DFT results

Formula  Symmetry  Case  Method  Enthalpy of formation [eV per atom]  measured
Ca₂V₂O₇ (calcium pyrovanadate)  P2₁/c  -  r²SCAN+U  -2.9  Ca2V2O7 (P-1): formation enthalpy -3083.4 kJ/mol (298 K)
Au₁₀Ga₂Al₃₃N₃₅  P3m1  -  DFT (r2SCAN)  -1.4  -
BaMgSc₂Al₂Si₂O₁₂  C2  -  DFT (r2SCAN)  -3.4  -
TmPdGa₂  Cmcm  -  DFT (r2SCAN)  -0.9  -
Y₂AgSi₃  P6̄m2  -  DFT (r2SCAN)  -0.6  -
SrBi₂Nb₈O₈F₃₂  P2  -  r²SCANh  -3.2  -
PaMgCAs  P4/nmm  -  DFT (r2SCAN)  -0.7  -
Si₇C₈P  F4̄3m  -  DFT (r2SCAN)  -0.2  -
Th3P4-type trititanium tetranitride  -  -  DFT (r2SCAN)  -1.5  -
Hf(CN₂)F₂  P4/mmm  -  r²SCANh  -2.0  -
Li₁₂MgZn₁₂In₄Ge₁₆  I4̄3m  -  DFT (PBEsol)  -0.1  -
TlCuSe4  P212121  -  r²SCAN+rVV10  -0.2  -
SnS (stannous sulfide)  Pca2₁  -  r²SCAN+rVV10  -0.5  SnS (Pnma): formation enthalpy -100 kJ/mol, or -0.5182 eV/atom (298 K)
TaZn₂Al  P4/mmm  -  DFT (r2SCAN)  -0.2  -
Th2SnN2  I4/mmm  -  r²SCAN+rVV10  -1.6  -
HgSnSe₂  P3m1  -  r²SCAN+rVV10  -0.3  -
Tl₃InSb₂Te₂Se₄  P3̄m1  -  r²SCANh  -0.4  -
Fe2OsAl2Si3  P-1  -  DFT (r2SCAN)  -0.3  -
CuMn₃N₄  I4/mmm  -  DFT (r2SCAN)  -0.3  -
Sr3Hf2O7  Cmc21  -  hybrid DFT (HSE06)  -3.3  -
LaYSb2Se6  P21/c  -  DFT (r2SCAN)  -1.2  -
HfTi₂O₆  P2₁/c  -  hybrid DFT (HSE06)  -3.3  -
Mg3BeGa4Mo3O16  P63mc  no spin  hybrid DFT (HSE06)  -2.2  -
Au₂TlSb  P6̄m2  -  DFT (r2SCAN)  0.0  -
Li₂HfPd₂Ag  P4/mmm  -  DFT (r2SCAN)  -0.5  -
Ta₃N₂  R3̄c  -  DFT (r2SCAN)  -1.1  -
Sb₃AsO₆  Pc  -  r²SCAN+rVV10  -1.4  -
Co₂Si₃Se₃  R3̄  -  r²SCAN+rVV10  -0.4  -
HfW2O8  C2/c  -  hybrid DFT (HSE06)  -2.5  -
ZnGaAlGeN₄  I4̄  -  hybrid DFT (HSE06)  -0.6  -
Cs8Zn3BeTi4O16  C2  -  DFT (r2SCAN)  -2.4  -
AlW₆O₁₅F₆  R3̄  -  DFT (r2SCAN)  -2.6  -